DFT results

monoclinic HfO2 [P21/c], interstitial O next to interstitial O, charge -1, spin 1/2, about C1 symmetry | DD-PBE0 on HSE06 geometries (remark: this charge is never the stable one) | total hafnium spin population: -0.04 electrons | total oxygen spin population: 1.04 electrons